DFT results

PBEsol gives zinc silicon diphosphide (ZnSiP2) in I-42d (on the lattice of ZnSiAs2) a calculated minimum direct energy gap of 1.468 eV. As measured, unstrained ZnSiP2 (I-42d) has a smallest direct gap of 2.96 eV (300 K, electroreflectance).
PBEsol predicts that Cu2ScAlO4 in P-3m1 has a calculated minimum direct energy gap of 2.192 eV.